Calculated properties

crystal & system & functional & remark & result \\
\hline
surface reaction CH₂CHCHCH₂O_ads → CH₂CHCHCH₂_ads + O_ads on single-crystal Rh(111) & - & r2SCAN+rVV10//rev-vdW-DF2 & not checked against measurements; the slab's lower magnetic state isn't used & reaction energy (each species adsorbed separately) -0.66 eV \\
clean ruthenium (0001) surface & reaction SiH4 → SiH3* + H* (dissociative adsorption), slab model with a 1.01 nm² lateral cell & RPBE//r2SCAN+rVV10 & not checked against measurements; other bonds change too & reaction energy (from the separated reactants to the product) -2.17 eV \\
model native oxide of Mo: a-MoO₃, 4.1 OH nm⁻² & reaction Hf(NMe2)4 → Hf(NMe2)3* + NMe2* (Hf(NMe2)4 = tetrakis(dimethylamido)hafnium), 1.46 nm² of surface per supercell & HSE06-D3(BJ)//r2SCAN+rVV10 & not checked against measurements; one patch of a glass that a learned potential made & reaction energy (from the separated reactants to the adsorbed products) -2.95 eV \\
W(110): cyclo[CH(O)CHCHCHCH]* → cyclo[CCHCH(O)CHCH]* + H* & - & rev-vdW-DF2 & not checked against measurements & reaction energy (each species adsorbed separately) -0.18 eV \\
Al(CH₃)₃_ads + MoCl₅_ads → Al(CH₃)₃Cl_ads + MoCl₄_ads over Mo(321) & - & optB88-vdW//rev-vdW-DF2 & this method puts whole depositions too far uphill & reaction energy (each species adsorbed separately) 0.09 eV \\
amorphous InGaZnO₄ with 6.9 × 10¹⁴ OH groups/cm² & reaction O-H* + SiHCl3 → O-SiHCl2* + HCl (first ligand exchange), simulation box cross-sectional area: 1.16 nm2 & r2SCAN+rVV10 & not checked against measurements; one patch of a glass that a learned potential made & reaction energy (from the separated reactants to the separated products) -0.69 eV; reaction energy (from the separated reactants to the separated products, at the best site found) -0.87 eV; reaction energy (from the separated reactants to the adsorbed products, before desorption) -1.18 eV; desorption energy of the gaseous product 0.49 eV \\
reaction Al(hfac)Cl2* → AlCl2* + hfac* on Al-terminated θ-CuAl2(001) & hfac: hexafluoroacetylacetonate & optB88-vdW//rev-vdW-DF2 & this method puts whole depositions too far uphill; the surface itself rearranges & reaction energy (each species adsorbed separately) -0.19 eV \\
the reaction CH3CH2C* → CH3CHC* + H* on Ru/Si-terminated CsCl-type RuSi(110) & - & RPBE//rev-vdW-DF2 & not checked against measurements & reaction energy (each species adsorbed separately) 0.14 eV \\
amorphous SiO2 of low density & reaction Si-O + HF → Si-F + H-O of one molecule with one Si-O bond, at one 1.62 Å bond picked as typical, with the attacked Si bonded to 4 O, and the leaving O to 2 Si at an angle of 125° to the bond & r2SCAN+rVV10 & this method missed its lab check on reaction energies; the glass is a bond-switching model; the attacked bond doesn't fully break & reaction energy (from the free gas and the empty glass, negative if favourable) 0.54 eV \\
reaction Ti(N(CH3)2)2* → Ti(CH3NCH2)(N(CH3)2)* + H* on Si-terminated C54-TiSi2(111) & - & RPBE//rev-vdW-DF2 & this method puts whole depositions too far uphill & reaction energy (each species adsorbed separately) 0.56 eV \\
step in which adsorbed Al(CH₃)₂ and adsorbed TiF₄ react to give adsorbed Al(CH₃)₂F and adsorbed TiF₃ on Al-terminated Al₃Ti(110) & - & r2SCAN+rVV10//rev-vdW-DF2 & this method puts whole depositions too far uphill; may include the slab's own magnetism & reaction energy (each species adsorbed separately) 0.33 eV \\
bare TiN(100) & reaction Ru(tmm)(CO)3 → Ru(tmm)(CO)2* + CO* (Ru(tmm)(CO)3 = tricarbonyl(trimethylenemethane)ruthenium) at a full inhibitor layer of methanethiol (bound by MeSH → CH3S* + ½ H2; 6.2 per nm²), 1.78 nm² cell & r2SCAN+rVV10 & not checked against measurements & reaction energy (from the separated reactants to the adsorbed products) 1.00 eV \\
H/Si(001)-(2×1) & reaction H* + H* → H2(g) (recombinative desorption; both atoms leave one Si atom) with both atoms from the first of two neighbouring top atoms that aren't dimerised (SiH-H and GeH-H), slab model with a 2.36 nm² lateral cell & RPBE//r2SCAN+rVV10 & not checked against measurements & reaction energy (to the separated products) 1.20 eV; reaction energy (to the adsorbed products, before desorption) 1.67 eV \\
Co(0001) (clean surface) & reaction hexyne → C6H9* + H* (by C-H scission; hexyne = 3-hexyne), 0.84 nm² of surface per supercell & optB88-vdW//r2SCAN+rVV10 & not checked against measurements & reaction energy (from the separated reactants to the adsorbed products, with the surface annealed) -2.61 eV \\
Pt(111) + 0.9 F nm⁻² (terrace) & etch step *PtF + *F → PtF2(g) (the Pt is an adatom, and takes F from the terrace), periodic surface cell, 1.07 nm² in area & r2SCAN+rVV10 & not checked against measurements; its electronic state is in doubt; the open-shell product is less sure & reaction energy (to the separated products) 2.89 eV; desorption energy of the gaseous product (from its lowest adsorbed form found) 3.02 eV \\
dissociation of adsorbed SiBr₂Cl₂ into SiBr₂Cl* and Cl* on Si-terminated TaSi₂(101̄2) & - & r2SCAN+rVV10//rev-vdW-DF2 & not checked against measurements & reaction energy (each species adsorbed separately) -1.18 eV \\